DFT results

Within r2SCAN molecular dynamics, the recoil ejection of Al from the surface of pristine Al(111) after an uptake of 14.5 O atoms nm⁻² (kick along the outward normal to Al, 9 Al-Al and 3 Al-O bonds to the surface, 0.72 Å below the highest atom, 0.83 nm² cell at 0 K, one trajectory at 10.19 eV recoil) is found to have a force pulling the Al back (at 53.35 fs) of 1.60 eV/Å, a force pulling the Al back (at 64.4 fs) of 1.87 eV/Å, a force pulling the Al back (at 81 fs) of 1.22 eV/Å and a force pulling the Al back (at 102 fs) of 0.36 eV/Å.